DFT results

At the MACE-MPA-0+D3(BJ) (machine-learned potential) level, a Ta-for-Sn substitution (site 1 of 2) in SnPtS₄ (space group P3m1) (1 in every 6 substituted) shows a substitution energy of -1.32 eV.
According to PET-OMat-S (machine-learned potential), a Pb-for-Na substitution in B1 sodium fluoride (1 in every 16 substituted) has a substitution energy of 4.19 eV.
At the DFT-r2SCAN level, a Ta-for-Nb substitution in copper niobium selenide (space group P4̄2m) (-3% biaxial strain in the (001) plane (indexed on the ordered cell), 1 in 4) (remark: doubtful: it includes the strain energy of another functional's geometry) shows a substitution energy of 0.10 eV.
According to DFT-r2SCAN, a Sb-for-Ge substitution in SnGeSiN₄ (space group Imma) (1 in every 4 substituted) (remark: doubtful) has a substitution energy of 2.79 eV.
At the r²SCAN+D3(BJ)-ATM level, a Nb-for-Mo substitution in MoReS₂Te₂ (space group Imm2) (1 in every 4 substituted) (remark: doubtful: it includes the strain energy of another functional's geometry) shows a substitution energy of -0.51 eV.
According to SevenNet-l3i5 (machine-learned potential), a Sb-for-As substitution in BaCu₂PAs (space group I4mm) (1 in every 5 substituted) has a substitution energy of 0.25 eV.
At the MACE-MPA-0 (machine-learned potential) level, an As-for-Ge substitution (site 2 of 5) in ordered Ge₀.₆₂₅Si₀.₃₇₅ (space group P3m1) (1 in every 20 substituted) shows a substitution energy of 0.01 eV.
At the MACE-MPA-0 (machine-learned potential) level, a W-for-Ta substitution (site 2 of 2) in ordered Ta₀.₈Nb₀.₂C (space group C2/m) (1 in every 12 substituted) shows a substitution energy of 1.50 eV.
At the PET-OMat-S (machine-learned potential) level, an In-for-Pb substitution (site 3 of 3) in Pb₅SnSe₆ (space group P2/m) (1 in every 10 substituted) shows a substitution energy of 0.39 eV.
At the DFT-r2SCAN level, a Pt-for-Ni substitution in PdNiGeSi (space group Pmc2₁) (1 in every 8 substituted) (remark: doubtful: it includes the strain energy of another functional's geometry) shows a substitution energy of -0.40 eV.
According to DFT-PBEsol, Se substituting for Te (site 4 of 5) in Cd2Mn3Te5 (space group Cm) (1 in 15) (remark: not the ground state; doubtful) has a substitution energy of -0.47 eV.
At the PET-OMat-S+D3(BJ) (machine-learned potential) level, a Pb-for-Bi substitution (next to 1 Se and 5 Te) in BiSbSeTe₂ (space group P1) (1 in every 6 substituted) shows a substitution energy of -0.11 eV.
According to DFT-r2SCAN, Nb substituting for Ti (site 3 of 3) in HfTi3C2N2 (space group Pm) (1 in 12) has a substitution energy of 1.06 eV.
According to DFT-PBEsol, a Pb-for-Ga substitution (site 3 of 3) in Ga₃Al₄P₇ (space group R3m) (1 in every 9 substituted) has a substitution energy of 2.19 eV.
At the TPSS level, a F-for-O substitution in zinc chromite (space group I4₁/amd) (1 in every 16 substituted) (remark: doubtful: it includes the strain energy of another functional's geometry) shows a substitution energy of 1.34 eV.
At the DFT-PBEsol level, a Pt-for-Ni substitution in nickel monoaluminide (space group R3̄m) (biaxially strained by +1.6% in the (0001) plane ({111} in cubic notation), substituted fraction 1/16) (remark: doubtful: it includes the strain energy of another functional's geometry) shows a substitution energy of -0.96 eV.